Ru(0001) slab with an ordered (2×2) overlayer of O adatoms in threefold hcp positions (¼ monolayer), Cl atom (bonded to 3 Ru of the surface) of reacted ClF3 (split into Cl (on Ru) and 3 × F (on Ru)), coverage 0.99 per nm²; r²SCAN on r²SCAN+rVV10 geometries (remark: other products may be lower); Cl Bader charge (ground state): -0.29 e; final-state Bader charge of Cl, including the core-hole charge: 0.07 e; number of electrons gained by the adsorbate on core-hole formation from Bader analysis, which overestimates the charge transfer: 0.69
am-Al2O3 with a surface F concentration of 7.2 at./nm², Cl atom (bonded to Zr; one of 3 alike) of intact adsorbed ZrCl4, coverage 0.90 per nm²; r²SCAN on r²SCAN+rVV10 geometries (remark: one small patch, and a learned potential made the glass; the surface is metastable, as it has a lower form; a bond of the surface opens); Cl Bader charge (ground state): -0.55 e; final-state Bader charge of Cl, including the core-hole charge: 0.12 e; number of electrons gained by the adsorbate on core-hole formation from Bader analysis, which overestimates the charge transfer: 0.14; difference between the highest and lowest initial-state Cl 2p3/2 shifts of like atoms: 0.25 eV
dried a-SiO2 with strained, exposed Si atoms and 1.4 free OH groups per nm², Cl atom (in Cl3Zr; bonded to Zr; one of 3 alike) of reacted ZrCl4 (split into Cl3Zr (on O) and Cl (on Si)), coverage 0.69 per nm²; r²SCAN on r²SCAN+rVV10 geometries (remark: one small patch, and a learned potential made the glass; the surface is metastable, as it has a lower form; other products may be lower); Cl Bader charge (ground state): -0.61 e; final-state Bader charge of Cl, including the core-hole charge: 0.10 e; number of electrons gained by the adsorbate on core-hole formation from Bader analysis, which overestimates the charge transfer: 0.13
H/Si(110) (1 ML, one H on each top Si), Cl atom (in ClMoO2; bonded to Mo) of the adsorbed product of the step Si-H* + MoO2Cl2 → Si-MoO2Cl* + HCl, coverage 0.80 per nm²; r²SCAN on r²SCAN+rVV10 geometries (remark: the product may have lower forms); Cl Bader charge (ground state): -0.51 e
bare monoclinic HfO2(-111), Cl atom (bonded to Hf of the surface) of the adsorbed product of the step HfCl4 → HfCl3* + Cl*, coverage 0.76 per nm²; r²SCAN on r²SCAN+rVV10 geometries (remark: the product may have lower forms); Cl Bader charge (ground state): -0.67 e; final-state Bader charge of Cl, including the core-hole charge: 0.07 e; number of electrons gained by the adsorbate on core-hole formation from Bader analysis, which overestimates the charge transfer: 0.22
bare Cu(111) slab, Cl atom (in Al2Cl5; bonded to Al, and to Cu of the surface; one of 2 alike) of reacted Al2Cl6 (split into Al2Cl5 (on Cu) and Cl (on Cu)), coverage 1.14 per nm²; r²SCAN on r²SCAN+rVV10 geometries (remark: other products may be lower); Cl Bader charge (ground state): -0.75 e; final-state Bader charge of Cl, including the core-hole charge: -0.07 e; number of electrons gained by the adsorbate on core-hole formation from Bader analysis, which overestimates the charge transfer: 0.71; difference between the highest and lowest initial-state Cl 2p3/2 shifts of like atoms: 0.14 eV
pristine TiN (100) facet, Cl atom (bonded to Si, and to Ti of the surface; one of 3 alike) of intact adsorbed SiHCl3, coverage 0.86 per nm²; r²SCAN on r²SCAN+rVV10 geometries (remark: at best metastable, as a reacted form is lower); Cl Bader charge (ground state): -0.75 e; final-state Bader charge of Cl, including the core-hole charge: -0.10 e; number of electrons gained by the adsorbate on core-hole formation from Bader analysis, which overestimates the charge transfer: 0.70; difference between the highest and lowest initial-state Cl 2p3/2 shifts of like atoms: 0.31 eV
bare Ir(111) slab, Cl atom (in AlCl2; bonded to Al, and to Ir of the surface) of the adsorbed product of the step AlCl3 → AlCl2* + Cl*, coverage 0.98 per nm²; r²SCAN on r²SCAN+rVV10 geometries (remark: the product may have lower forms); Cl Bader charge (ground state): -0.64 e; final-state Bader charge of Cl, including the core-hole charge: -0.07 e; number of electrons gained by the adsorbate on core-hole formation from Bader analysis, which overestimates the charge transfer: 0.56